Compound, Symmetry, Case, Theory, Remark, Result
Cu, "Fm-3m, #225", "relaxed (111)[11-2] shear, constant hydrostatic P = 8 GPa, stress and strain measured from the pressurized state", r²SCAN, -, relative change in shear-plane spacing at 1.4% shear strain 0.0 %; relative change in shear-plane spacing at 3.5% shear strain 0.0 %; relative change in shear-plane spacing at 7% shear strain 0.1 %; relative change in shear-plane spacing at 10.5% shear strain 0.2 %; relative change in shear-plane spacing at 11.4% shear strain 0.2 %; relative change in shear-plane spacing at 12.2% shear strain 0.2 %
CaF2, "Fm-3m, #225", "C1 fluorite lattice, fully relaxed shear along [110] on the (001) plane", r²SCAN, -, relative change in shear-plane spacing at 1.4% shear strain 0.0 %; relative change in shear-plane spacing at 3.5% shear strain 0.0 %; relative change in shear-plane spacing at 7% shear strain 0.1 %; relative change in shear-plane spacing at 10.5% shear strain 0.2 %; relative change in shear-plane spacing at 14% shear strain 0.3 %; relative change in shear-plane spacing at 17.5% shear strain 0.5 %
Si, "Fd-3m, #227", "under (111)[11-2] shear, all other stress components relaxed", r²SCAN, -, relative change in shear-plane spacing at 1.4% shear strain 0.0 %; relative change in shear-plane spacing at 3.5% shear strain 0.0 %; relative change in shear-plane spacing at 7% shear strain 0.1 %; relative change in shear-plane spacing at 10.5% shear strain 0.1 %; relative change in shear-plane spacing at 14% shear strain 0.2 %; relative change in shear-plane spacing at 17.5% shear strain 0.1 %
Ge, "Fd-3m, #227", "under (001)[110] shear, all other stress components relaxed", r²SCAN, -, relative change in shear-plane spacing at 21% shear strain 3.3 %; relative change in shear-plane spacing at 24.5% shear strain 4.1 %; relative change in shear-plane spacing at 26.8% shear strain 4.6 %; relative change in shear-plane spacing at 28% shear strain 4.9 %; relative change in shear-plane spacing at 29.8% shear strain 5.3 %; relative change in shear-plane spacing at 31.5% shear strain 5.9 %
TiSi2, "Fddd, #70", "C54, lattice parameters b < a < c, pure shear stress on (001) in the [010] direction", r²SCAN, past the first instability in r2SCAN, relative change in shear-plane spacing at 24.5% shear strain 2.4 %; relative change in shear-plane spacing at 28% shear strain 3.3 %
AlN, "P63mc, #186", "ordered alloy with B substituting for 1 of 8 Al atoms, WZ structure, P3m1 Al7BN8 cell, charge state q = 0, (10-10)[-12-10] shear loading, other σij = 0", r²SCAN, -, relative change in shear-plane spacing at 1.4% shear strain 0.0 %; relative change in shear-plane spacing at 3.5% shear strain 0.1 %; relative change in shear-plane spacing at 7% shear strain 0.4 %; relative change in shear-plane spacing at 8.8% shear strain 0.7 %; relative change in shear-plane spacing at 10.5% shear strain 1.0 %; relative change in shear-plane spacing at 12.1% shear strain 1.2 %
ZrN, "Fm-3m, #225", "under (111)[11-2] shear, all other stress components relaxed", r²SCAN, past the first instability in r2SCAN, relative change in shear-plane spacing at 28% shear strain 6.7 %; relative change in shear-plane spacing at 31.5% shear strain 8.3 %; relative change in shear-plane spacing at 35% shear strain 10.1 %; relative change in shear-plane spacing at 38.5% shear strain 11.9 %; relative change in shear-plane spacing at 42% shear strain 13.8 %; relative change in shear-plane spacing at 45.5% shear strain 15.9 %
C, "Fd-3m, #227", "under (001)[110] shear, all other stress components relaxed", r²SCAN, past the first instability in r2SCAN, relative change in shear-plane spacing at 21% shear strain 3.6 %; relative change in shear-plane spacing at 21.5% shear strain 3.8 %; relative change in shear-plane spacing at 21.9% shear strain 4.0 %; relative change in shear-plane spacing at 22.3% shear strain 4.1 %